DFT results

La2AlRhO6 (space group R-3)
functional: DFT-HSE06
calculated band gap E_g: 3.51 eV

Mo4N5 (space group P6_3mc)
functional: DFT-r2SCAN
calculated band gap E_g: 0.00 eV

PbLa2TeO8 (space group P-1)
functional: DFT-HSE06
calculated band gap E_g: 2.91 eV

KAc2SbTe2 (space group P-3m1)
functional: DFT-HSE06
calculated band gap E_g: 1.34 eV

FrRbS (space group R-3m)
functional: DFT-HSE06
calculated band gap E_g: 2.54 eV

Zn2GeS4 (space group I-42m)
functional: G0W0 with spin-orbit coupling
calculated band gap E_g: 4.01 eV

CaBi2O6 (space group P-31m)
functional: DFT-HSE06
calculated band gap E_g: 2.63 eV

LaYSe3 (space group Pnma)
functional: r2SCAN+rVV10
calculated band gap E_g: 1.64 eV